formula, case, theory, remark, ⁶⁷Zn quadrupole coupling constant (C_Q) [MHz]
glassy InGaZnO4, "Zn atom (bonded to 4 O; 3.81 Å from the defect) at an O vacancy holding one H (charge -1; as H on metal; the missing O was bonded to 1 In, 1 Ga and 1 Zn; nearest metals In at 1.5 Å, Ga at 1.6 Å, Ga at 2.6 Å, Ga at 3.5 Å and Ga at 3.6 Å)", LAK on r2SCAN geometries, "such values missed their lab check; a learned potential made the glass; the structure isn't a minimum in HSE06; metals trap two of the electrons, and in HSE06 such forms are almost never as stable as charge +1", -28.0